Simulation summary

SevenNet-l3i5 (machine-learned potential) gives La₃Sc₃As₂S in Cm (remark: doubtful: the cells may differ in a second way, such as a distortion that only some of them made, so their differences needn't come from the stated change) a shear modulus (Hill average) of 17.92 GPa and a Young's modulus (Hill average) of 48.42 GPa.
MACE-MPA-0 (machine-learned potential) gives Nb₄Co₄SiGe₃ in P-43m a shear modulus (Hill average) of 80.22 GPa, a Young's modulus (Hill average) of 211.7 GPa, a highest zone-centre vibration of the computed cell of 286.4 cm⁻¹, an energy of mixing from NbCoGe and NbCoSi in the F-43m structure of 3.040 meV/atom, a Poisson's ratio (Hill average) of 0.320 and a longitudinal speed of sound in a polycrystal of 6.328 km/s.
SevenNet-0 (machine-learned potential) gives La₃NdS₄F₄ in I4mm a shear modulus (Hill average) of 36.91 GPa, a Young's modulus (Hill average) of 97.20 GPa, a highest zone-centre vibration of the computed cell of 299.1 cm⁻¹, an energy of mixing from NdSF and LaSF in the P4/nmm structure of 1.652 meV/atom, a Poisson's ratio (Hill average) of 0.317 and a longitudinal speed of sound in a polycrystal of 4.965 km/s.
MACE-MPA-0 (machine-learned potential) predicts that FeCoPd₄Ni₅ in Cm has a shear modulus (Hill average) of 75.21 GPa, a Young's modulus (Hill average) of 198.8 GPa, a highest zone-centre vibration of the computed cell of 231.6 cm⁻¹, an energy of mixing from Co2Pd4Ni5 and Fe2Pd4Ni5 in the C2/m structure of -1.061 meV/atom, a Poisson's ratio (Hill average) of 0.322 and a longitudinal speed of sound in a polycrystal of 5.394 km/s.
SevenNet-0 (machine-learned potential) predicts that CsLaTe2 in P63/mmc has a shear modulus (Hill average) of 8.43 GPa, a Young's modulus (Hill average) of 22.16 GPa, an elastic constant C11 of 35.66 GPa, an elastic constant C12 of 16.96 GPa, an elastic constant C13 of 13.04 GPa and an elastic constant C33 of 25.52 GPa.
SevenNet-l3i5 (machine-learned potential) gives HfZr₃Ni₄Ga₂Sb₂ in C2 a shear modulus (Hill average) of 36.08 GPa, a Young's modulus (Hill average) of 98.85 GPa, a highest zone-centre vibration of the computed cell of 224.2 cm⁻¹, an energy of mixing from Zr2Ni2GaSb and Hf2Ni2GaSb in the I-42d structure of 0.548 meV/atom, a Poisson's ratio (Hill average) of 0.370 and a longitudinal speed of sound in a polycrystal of 4.687 km/s.
EAM (force field) gives Ti2TaW2Mo4 in C2/m a shear modulus (Hill average) of 102.9 GPa, a Young's modulus (Hill average) of 267.3 GPa, a Poisson's ratio (Hill average) of 0.299, a longitudinal speed of sound in a polycrystal of 5.544 km/s, a transverse speed of sound in a polycrystal of 2.970 km/s and an elastic Debye temperature of 389.8 K.
PET-OMat-S (machine-learned potential) gives ZrGe₃ in Cmcm a shear modulus (Hill average) of 50.49 GPa, a Young's modulus (Hill average) of 128.5 GPa, a Poisson's ratio (Hill average) of 0.273, a longitudinal speed of sound in a polycrystal of 4.864 km/s, a transverse speed of sound in a polycrystal of 2.718 km/s and an elastic Debye temperature of 338.9 K.
MACE-MPA-0 (machine-learned potential) predicts that NiAu5In4 in C2/m has a shear modulus (Hill average) of 18.35 GPa, a Young's modulus (Hill average) of 50.91 GPa, a Poisson's ratio (Hill average) of 0.387, a longitudinal speed of sound in a polycrystal of 2.916 km/s, a transverse speed of sound in a polycrystal of 1.250 km/s and an elastic Debye temperature of 151.8 K.
PBEsol predicts that Zr₂N₂O in I4/mmm has a shear modulus (Hill average) of 38.80 GPa, a Young's modulus (Hill average) of 107.5 GPa, an elastic constant C11 of 189.7 GPa, an elastic constant C12 of 131.8 GPa and an elastic constant C13 of 127.6 GPa.
MACE-MPA-0 (machine-learned potential) gives RbCo2Se2 in I4/mmm a shear modulus (Hill average) of 19.00 GPa, a Young's modulus (Hill average) of 47.47 GPa, an elastic constant C11 of 68.11 GPa, an elastic constant C12 of 22.90 GPa, an elastic constant C13 of 18.29 GPa and an elastic constant C33 of 39.97 GPa.
SevenNet-0 (machine-learned potential) predicts that FeNi₂Pt₄ in Immm has a shear modulus (Hill average) of 63.45 GPa, a Young's modulus (Hill average) of 173.5 GPa, a highest zone-centre vibration of the computed cell of 193.7 cm⁻¹, an energy of mixing from FeNi6 and FePt6 in the Immm structure of -82.11 meV/atom, a Poisson's ratio (Hill average) of 0.367 and a longitudinal speed of sound in a polycrystal of 4.294 km/s.